Q: What does DD-PBE0 give for Cl occupying the oxygen site in underdense a-InGaZnO4 (ρ = 5.24 g cm⁻³) (averaged over sites, E_F = CBM, ½Cl2 and ½O2 references) (remark: a learned potential made the glass; not checked against measurements; some of its traps are shallow in r2SCAN, and may ionise in a larger cell)?
A: The energy required to form the defect in charge state -1 is 2.05 eV.

Task: estimate the HSE06 (relaxed in HSE06) result for a-InGaZnO (In:Ga:Zn = 4:1:1) with one O atom replaced by N (n-type limit (E_F at the CBM), ½N2 and ½O2 reservoirs, O site with pre-defect bonds to In of 2.05, 2.18, 2.26 and 2.46 Å) (remark: a learned potential made the glass; not checked against measurements, and a related check on crystals missed; one site in one model).
Answer: energy required to form the defect in charge state +1 5.20 eV, energy required to form the defect in charge state 0 4.66 eV and energy required to form the defect in charge state -1 4.43 eV

Task: estimate the optB88-vdW//rev-vdW-DF2 result for CH3N(CH2)CH2 on Al/Rh-terminated RhAl(110) (remark: the same calculation in rev-vdW-DF2 missed its lab check).
Answer: formation energy relative to CH4(g), NH3(g) and H2(g) 2.52 eV

Task: estimate the RPBE//rev-vdW-DF2 result for CH3C(CH2)CH2* on Mo(111) (remark: the same calculation in rev-vdW-DF2 missed its lab check).
Answer: energy of formation from CH4(g) and H2(g) 3.60 eV

Q: What does rev-vdW-DF2 give for CH3C(C)(CH2)NH2 adsorbed on Mo/N-terminated β-Mo2N(001) (remark: this method missed its lab check)?
A: The formation energy relative to CH4(g), NH3(g) and H2(g) is 2.09 eV.

Task: estimate the r2SCAN+rVV10//rev-vdW-DF2 result for the NH adsorbate on the Si termination of hexagonal MoSi2(10-11) (remark: the same calculation in rev-vdW-DF2 missed its lab check).
Answer: energy of formation from NH3(g) and H2(g) -0.64 eV

Task: estimate the r2SCAN+rVV10//rev-vdW-DF2 result for cyclo-[C(C(C)(CH))CHCHCCHCH] on Ru(10-11) (remark: the same calculation in rev-vdW-DF2 missed its lab check).
Answer: energy of formation from CH4(g) and H2(g) 9.04 eV

Task: estimate the rev-vdW-DF2 result for CCHCHC* on Rh(111) (remark: this method missed its lab check).
Answer: energy of formation from CH4(g) and H2(g) 3.97 eV

Q: What does optB88-vdW//rev-vdW-DF2 give for Ti(HN(CH3)2)(N(CH3)2)(NH) adsorbed on N/Ti-terminated TiN(100) (remark: the same calculation in rev-vdW-DF2 missed its lab check)?
A: The formation energy w.r.t. Ti(s) + CH4(g) + NH3(g) + H2(g) is 0.72 eV.

Task: estimate the HSE result for interstitial F in amorphous In-Ga-O with an In/Ga atomic ratio of 2/1 (site occupied as fluoride at defect charge -1, F lying 2.19 Å from one Ga and 2.25 and 2.32 Å from two In cations, electron chemical potential at the CBM, ½F2 reference state) (remark: a learned potential made the glass; not checked against measurements; one site in one model).
Answer: energy required to form the defect in charge state -1 -2.70 eV

Q: What does r2SCAN+rVV10//rev-vdW-DF2 give for chain-C6 adsorbed on Ir(111) (chain-C6: a chain of bare carbon atoms) (remark: the same calculation in rev-vdW-DF2 missed its lab check)?
A: The energy of formation from CH4(g) and H2(g) is 11.19 eV.

Task: estimate the r²SCAN result for O interstitial near the amorphous Al2O3/amorphous InGaZnO4 interface (5.0 Å into the amorphous Al2O3 from interface 2, bonded to 2 Al + 1 O at charge 0, bonded to 3 Al at charge -2, Fermi level at the VBM of amorphous InGaZnO4, against O2 molecules) (remark: one site in one model; not converged with the cell's size; not checked against measurements).
Answer: formation energy of the -1 charge state 1.90 eV

Task: estimate the r²SCAN result for a-InGaZnO (In:Ga:Zn = 1:1:4) with one O atom replaced by N (O site originally coordinated by two Zn (1.90, 1.91 Å) and one In (2.07 Å), Fermi level at the CBM, referenced to ½N2 and ½O2) (remark: a learned potential made the glass; not checked against measurements, and a related check on crystals missed; a single hole may be bound too weakly; one site in one model; may include the glass's own relaxation).
Answer: energy required to form the defect in charge state 0 4.35 eV

Task: estimate the optB88-vdW//rev-vdW-DF2 result for SiIN(C(CH3)(NCH3))(CH3) adsorbed on Sc/Si-terminated ScSi(010) (axes c < a < b) (remark: the same calculation in rev-vdW-DF2 missed its lab check; the program warned about an electronic state; some starts fell apart, so it may be short-lived).
Answer: formation energy referenced to gas-phase CH4, NH3, SiH4, HI and H2 0.76 eV

Task: estimate the DD-PBE0 result for an interstitial O2 molecule in amorphous In-Ga-Zn oxide (In:Ga:Zn = 3:1:2) (at a site beside a void where it rests at charge 0 as a triplet O2 molecule, with O bonded to no metal, and O bonded to no metal, Fermi level at the conduction band minimum, against O2 gas) (remark: a learned potential made the glass; not checked against measurements, and a related check on crystals missed; without dispersion; one site in one model; includes a lasting rearrangement of the glass).
Answer: energy required to form the defect in charge state -1 0.15 eV and energy required to form the defect in charge state -2 -0.45 eV

Task: estimate the HSE result for the interstitial N2 molecule in Ga2O3 (amorphous) (vs. gas-phase N2, Fermi level set to the CB edge, site by a void, relaxed structure for q = 0: N2 molecule, zero metal coordination on each N) (remark: a learned potential made the glass; not checked against measurements; without dispersion; one site in one model).
Answer: energy required to form the defect in charge state 0 1.52 eV

Task: estimate the RPBE//rev-vdW-DF2 result for CH3N(C)CHCNC* on Co(0001) (remark: the same calculation in rev-vdW-DF2 missed its lab check).
Answer: formation energy relative to CH4(g), NH3(g) and H2(g) 9.46 eV

Task: estimate the r²SCAN result for V_O near the interface of SiO2 and Si3N4, with SiO2 on top (d = 0.4 Å from interface 1 into a-SiO2, local coordination 2 × Si, E_F = E_V (a-Si3N4), μ ref. O2 molecule) (remark: one site in one model; not converged with the cell's size; not checked against measurements).
Answer: formation energy of the +2 charge state 6.84 eV

Q: What does optB88-vdW//rev-vdW-DF2 give for CH2CH on Ni/Si-terminated NiSi(111) (remark: the same calculation in rev-vdW-DF2 missed its lab check)?
A: The energy of formation from CH4(g) and H2(g) is 0.85 eV.

Task: estimate the optB88-vdW//rev-vdW-DF2 result for CHC(O)CHO* on Cu(111) (remark: the same calculation in rev-vdW-DF2 missed its lab check).
Answer: formation energy relative to CH4(g), H2O(g) and H2(g) 5.34 eV

Q: What does HSE give for As on Ga's site near the interface of Al2O3 on As-terminated In0.5Ga0.5As(001) (2.2 Å into the In0.5Ga0.5As from interface 2, the lower As-terminated (001) face of In0.5Ga0.5As against Al2O3, at a site bonded to 4 As, Fermi level at the VBM of In0.5Ga0.5As, against grey As and α-Ga) (remark: one site in one model; includes a wider rearrangement of the stack; a hybrid's energy for a metal is a doubtful reference; not checked against measurements)?
A: The formation energy of the +2 charge state is 0.92 eV.

Task: estimate the HSE result for the interstitial H2 molecule in In2O3 (amorphous) (void-adjacent sites (mean), Fermi energy at the CB minimum, w.r.t. H2 gas) (remark: a learned potential made the glass; not checked against measurements).
Answer: formation energy of intact H2 in charge state 0 0.25 eV

Task: estimate the HSE06 (relaxed in HSE06) result for F on O's site in amorphous In-Zn oxide (In:Zn = 1:3) (at an O site originally bonded to Zn at 1.95 Å, Zn at 1.99 Å, Zn at 2.04 Å, In at 2.08 Å, Fermi level at the conduction band minimum, against ½F2 and ½O2) (remark: a learned potential made the glass; not checked against measurements; one site in one model; may include the glass's own relaxation; the ion has left its site, so it's more like an interstitial near a neutral vacancy).
Answer: energy required to form the defect in charge state -1 0.31 eV

Q: What does HSE06 (relaxed in HSE06) give for one added water molecule (whole or as two hydroxyls) in amorphous In-Ga-Zn oxide (In:Ga:Zn = 3:1:1) (at a site beside a void where it rests at charge 0 as two hydroxyls, with O bonded to In at 2.15 Å, In at 2.19 Å, In at 2.23 Å, and O bonded to Ga at 2.14 Å, In at 2.25 Å, In at 2.32 Å, Fermi level at the conduction band minimum, against water vapour) (remark: a learned potential made the glass; not checked against measurements, and a related check on crystals missed; without dispersion; one site in one model)?
A: The energy required to form the defect in charge state 0 is -1.07 eV.